Simulation summary

* clean (0001) surface of ruthenium, tetrakis(tert-butoxo)hafnium adsorbed on a full inhibitor layer of aniline (bound by aniline → C6H6N* + ½ H2; 1.9 per nm²), less one molecule per cell,, 1.57 nm² slab cell, gas phase at 10 Pa: transition-state theory on r2SCAN+rVV10 (remark: not checked against measurements; with estimated vibrations) log10 of the equilibrium fractional coverage by the intact molecule at 250 °C, ignoring reactions -0.3
* β-silicon nitride (space group P6₃/m), Si vacancy (VSi), μ_tot(q = -1) = 1 μB, μ_tot(q = -2) = 0 μB: HISS (remark: such values missed their lab check) emission bandwidth at 0 K for electron capture by a center of charge -1 0.68 eV, emission bandwidth at 0 K for hole capture by a center of charge -2 0.58 eV
* gaseous TaF4(OtBu), name: (tert-butoxo)tetrafluorotantalum: binary-encounter-Bethe (BEB) theory on Hartree-Fock orbitals with an ωB97M-V threshold (remark: not checked against measurements; Hartree-Fock's electronic state may differ from DFT's) σ_ion (total, electron impact, 100 eV) 17.5 Å², σ_ion (total, electron impact, 200 eV) 15.3 Å², σ_ion (total, electron impact, 500 eV) 9.70 Å², σ_ion (total, electron impact, 1000 eV) 6.07 Å²
* HI on the (101) face of low-cristobalite SiO₂ bearing 4.9 single silanol groups per nm², molecularly adsorbed at 0.61 per nm²: rev-vdW-DF2//r2SCAN+rVV10 (remark: the same calculation in r2SCAN+rVV10 missed its lab check) ΔE_ads (negative means binding) -0.32 eV
* bare amorphous InGaZnO4, reacted acetic acid (split into C2H3O2 (on In and Zn) and H (on O)), coverage 0.86 per nm²: r2SCAN on r2SCAN+rVV10 geometries (remark: one small patch, and a learned potential made the glass; other products may be lower) change in the vacuum energy level from the adsorbate-free to the adsorbate-covered surface -0.87 eV
* zincblende boron nitride, H interstitial (Hᵢ), [defect] = 1×10²⁰ cm⁻³, q = +1, ignoring scattering from mobile carriers: PBEsol (partly with r2SCAN force constants) + T-matrix and Boltzmann transport (remark: the same calculation in r2SCAN missed its lab check on dopants that give free carriers; the defect's scattering is probably a little low; from a small supercell, whose images affect the defect strongly; rough, as an atom is too loosely held to be harmonic) average phonon-defect scattering rate at 3 THz due to force-constant changes only 0.51 ns⁻¹, average phonon-defect scattering rate at 4 THz due to force-constant changes only 2.2 ns⁻¹, average phonon-defect scattering rate at 6 THz due to force-constant changes only 52 ns⁻¹, average phonon-defect scattering rate at 8 THz due to force-constant changes only 140 ns⁻¹, average phonon-defect scattering rate at 12 THz due to force-constant changes only 39 ns⁻¹, average phonon-defect scattering rate at 16 THz due to force-constant changes only 42 ns⁻¹
* A-type lanthanum oxide, Mo atom occupying a La lattice site (MoLa): r²SCAN (remark: the spin is unsure) Mo local moment for q = +2 (PAW sphere) 0.83 Bohr magnetons, Mo local moment for q = +1 (PAW sphere) 1.59 Bohr magnetons, Mo local moment for q = -1 (PAW sphere) 3.07 Bohr magnetons, Mo local moment for q = -2 (PAW sphere) 2.46 Bohr magnetons, Mo local moment for q = -3 (PAW sphere) 1.83 Bohr magnetons
* the aqueous cleavage of the Ga-N bond of Ga(OH)2(H2O)-NH2 (a cluster model of GaN) by HCl, 3 further explicit waters, etchant at 1 mol/L, its parts already together, a path on which the metal first binds the new group: r2SCAN-D4/SMD//B3LYP-D4 (remark: this method missed its lab check; the change with temperature is unreliable; the metal has fewer neighbors than in many solids, so may react far more easily than its film; the metal may hold too few waters; ωB97M-V's barriers on metals are below measured ones) log10(k_Eyring/s⁻¹) per bond at 80 °C with 1 mol/L pre-associated etchant 7.3
* gas-phase reaction AlH(NMe2)2 → Al(NMe2)2 + H: ωB97M(2)//PBE0-D3(BJ) (remark: not checked against measurements) ΔH_diss(298 K) of the bond 365.5 kJ/mol
* amorphous 1:1:4 indium-gallium-zinc oxide, Zn atom (bonded to 4 O at 1.92 to 1.99 Å), defect-free quenched configuration #4: r²SCAN (remark: such values missed their lab check; a learned potential made the glass) ⁶⁷Zn quadrupole coupling C_Q (eQV_zz/h) -19.2 MHz, η (EFG) 0.23
* ruthenium aluminide (RuAl) (space group Pm3̄m), O interstitial (Oᵢ), in equilibrium with H₂O and H₂ at 1 bar each, compound phases excluded: PBEsol on rescaled r2SCAN geometries (remark: not checked against measurements) log₁₀ ceq (dissolved O atoms per host atom, T = 100 °C) -24.7, log₁₀ ceq (dissolved O atoms per host atom, T = 400 °C) -14.6, log₁₀ ceq (dissolved O atoms per host atom, T = 800 °C) -9.7
* bare Rh(111), Si atom (in Cl3Si; bonded to 3 Cl, and to Rh of the surface) of reacted SiCl4 (split into Cl3Si (on Rh) and Cl (on Rh)), coverage 1.01 per nm²: r2SCAN ΔSCF on r2SCAN+rVV10 geometries (remark: its lab check passed, but had no case like this; other products may be lower) binding energy of the Si 2p3/2 photoemission line (zero at the Fermi level, calibrated using one measured line) 101.45 eV
* B-substituted wurtzite AlN (25% of all cation sites) with neighboring c-plane cation layers filled one by one, homogeneous ferroelectric switching via the layered hexagonal (h-BN-like) state, Al₃₆B₁₂N₄₈ supercell, zero external stress: r²SCAN Ps = ΔP/2 along the c axis 147.4 μC/cm²
* wurtzite GaN (space group P63mc), interstitial H next to interstitial H, charge 0, C3v symmetry, local vibrational mode: the 2nd highest of 3, mainly a rattling of the whole H2 molecule, 2-fold degenerate: RPBE at r2SCAN's lattice ω_harm 1170 cm^-1
* surface dissociation step IrH(PF₃)₄* + * → Ir(PF₃)₄* + H* on Al/Ir-terminated IrAl(110): r2SCAN+rVV10//rev-vdW-DF2 (remark: the same calculation in rev-vdW-DF2 missed its lab check; no saddle, as the path falls straight to the products; further bonds break past the saddle) peak energy of the proposed reaction pathway with respect to the adsorbed reactant 0.34 eV, apparent activation energy along the proposed path, relative to the reactant in the gas phase -0.37 eV
* amorphous In-Ga-Zn oxide (In:Ga:Zn = 2:1:1), H atom (neighbours Zn at 1.72 Å (which has 3 O), In at 1.80 Å (4 O); nearest O at 2.48 and 2.63 Å) at an O vacancy holding two H (charge +2; as one H on metal and a hydroxyl; the missing O was bonded to 1 In, 1 Ga and 2 Zn; nearest metals In at 1.8 Å, Zn at 2.0 Å, Zn at 2.2 Å, Ga at 2.4 Å and Zn at 3.6 Å): HSE06 on r2SCAN geometries (remark: such values missed their lab check, which had only other elements; a learned potential made the glass) ²H quadrupole coupling constant C_Q 0.087 MHz, η (EFG) 0.07